Computed values

Calculations on PdNiGeSi (P4mm) (+0.8% biaxial strain in the (100) plane) with RPBE yield a density of states within about 0.2 eV of the Fermi energy of 0.302 states/eV per atom.

With revPBE, we obtain for HfN (P63/mmc) (+1.2% uniaxial deformation along [0001]) a density of states within about 0.2 eV of the Fermi energy of 0.282 states/eV per atom, an energy relative to the unstrained structure of 2.513 meV/atom and a tension-positive uniaxial stress of 5.749 GPa.

Calculations on Zr4CdAlC2 (P-6m2) (+0.75% (0001) biaxial strain) with LDA yield a density of states within about 0.2 eV of the Fermi energy of 0.606 states/eV per atom.

Calculations on Ti3IrSi4 (Pm) with r2SCAN yield a density of states within about 0.2 eV of the Fermi energy of 0.486 states/eV per atom.

With r2SCAN, we obtain for LaAgPb5 (P4/mmm) (+0.75% biaxial strain in the (001) plane) a density of states within about 0.2 eV of the Fermi energy of 0.419 states/eV per atom.

With PBEsol, we obtain for Na6CSe (Pmmm) (on the lattice of Na6CS) a density of states within about 0.2 eV of the Fermi energy of 0.284 states/eV per atom.

With PW91, we obtain for fcc Pd a density of states within about 0.2 eV of the Fermi energy of 2.103 states/eV per atom and a Fermi velocity averaged over the Fermi surface of 2.950 10⁵ m/s.

With LAK, we obtain for CuSbF4 (Cmmm) (remark: doubtful) a density of states within about 0.2 eV of the Fermi energy of 0.376 states/eV per atom.

Calculations on AlB3N2P2 (P3m1) (+2.4% (0001) biaxial strain) with LDA yield a density of states within about 0.2 eV of the Fermi energy of 0.189 states/eV per atom.

With PBE, we obtain for Hf2Ir3Pt3B2 (P4mm) a density of states within about 0.2 eV of the Fermi energy of 0.387 states/eV per atom.

With PBE, we obtain for Pt3NiGe2Si2 (Pm) (+2.4% biaxial strain in the (001) plane, other dimensions held) a density of states within about 0.2 eV of the Fermi energy of 0.292 states/eV per atom, an energy relative to the unstrained structure of 17.57 meV/atom and an average in-plane stress (σxx + σyy)/2 (tensile > 0) of 7.263 GPa.

With PBE, we obtain for In2NiSn (P3m1) (at p = 4 GPa) a density of states within about 0.2 eV of the Fermi energy of 0.514 states/eV per atom.

Calculations on WTiS3Se (P3m1) (at p = 3 GPa) with LDA yield a density of states within about 0.2 eV of the Fermi energy of 0.290 states/eV per atom.

With PBEsol, we obtain for PdAuAgIn (F-43m) (+1.5% (111) biaxial strain) a density of states within about 0.2 eV of the Fermi energy of 0.319 states/eV per atom and a Fermi velocity averaged over the Fermi surface of 11.60 10⁵ m/s.

Calculations on CuGeO2 (Cmc21) (-3% biaxial strain in the (001) plane, other dimensions held) with PBE yield a density of states within about 0.2 eV of the Fermi energy of 0.316 states/eV per atom, an energy relative to the unstrained structure of 19.36 meV/atom and an average in-plane stress (σxx + σyy)/2 (tensile > 0) of -8.749 GPa.

With PBE+D3(BJ), we obtain for GeSSe (P3m1) a density of states within about 0.2 eV of the Fermi energy of 0.186 states/eV per atom, a modulus of rigidity (Hill average) of 21.83 GPa, a Hill-averaged Young's modulus of 55.30 GPa, a C11 of 127.2 GPa, a C12 of 46.32 GPa and a C13 of 14.60 GPa.